Simulation summary

Crystal & System & Theory & Remark & ²⁵Mg isotropic hyperfine coupling constant [MHz] & Axial component b of the ²⁵Mg hyperfine tensor (A$_{∥}$ = A$_{iso}$ + 2b) [MHz] \\
\hline
magnesium oxide (MgO) & Ti$_{Mg}$-N$_{O}$, charge +2, spin 1/2, about C2v symmetry, nucleus: Mg with 5 O at 2.06 to 2.10 Å and 1 N at 2.25 Å, 2.25 Å from the atom with the most spin & PBEsol on HSE06 geometries & the isotropic part lacks core polarization & 1.71 & -0.14 \\